Formula, Case, Theory, Result
first transition state in the aqueous cleavage of the Si-As bond of Si(OH)3-AsH2 (a cluster model of arsenic-doped silicon) by F⁻, "3 further explicit waters, etchant at 1 mol/L, associative path; at this point: Si-F forms", B3LYP-D4/C-PCM, Si–As distance to the leaving group 2.380 angstrom; abs(ν_imag) 135 1/cm; Si-F distance (forming bond) 2.209 angstrom; angle of the bond being formed to the leaving-group bond 80 degrees
the second transition state in the aqueous cleavage of the Si-As bond of SiH2(OH)-AsH2 (a cluster model of arsenic-doped silicon) by F⁻, "3 further explicit waters, etchant at 1 mol/L, associative path; at this point: Si-As breaks", B3LYP-D4/C-PCM, Si–As distance to the leaving group 3.271 angstrom; abs(ν_imag) 72 1/cm
first intermediate in the aqueous oxidation of the Si-As bond of Si(OH)3-AsH2 (a cluster model of arsenic-doped silicon) by H2O2, "3 further explicit waters, etchant at 1 mol/L, multistep oxidation; at this point: adduct", B3LYP-D4/C-PCM, Si–As distance to the leaving group 2.418 angstrom
first transition state in the aqueous cleavage of the Si-As bond of SiH2(OH)-AsH2 (a cluster model of arsenic-doped silicon) by F⁻, "3 further explicit waters, etchant at 1 mol/L, associative path; at this point: Si-F forms", B3LYP-D4/C-PCM, Si–As distance to the leaving group 2.386 angstrom; abs(ν_imag) 100 1/cm; Si-F distance (forming bond) 2.234 angstrom; angle of the bond being formed to the leaving-group bond 80 degrees
second transition state in the aqueous oxidation of the Si-As bond of Si(OH)3-AsH2 (a cluster model of arsenic-doped silicon) by peracetic acid, "3 further explicit waters, etchant at 1 mol/L, multistep oxidation; at this point: Si-O forms", B3LYP-D4/C-PCM, Si–As distance to the leaving group 2.418 angstrom; abs(ν_imag) 115 1/cm; Si-O distance (forming bond) 2.281 angstrom; angle of the bond being formed to the leaving-group bond 68 degrees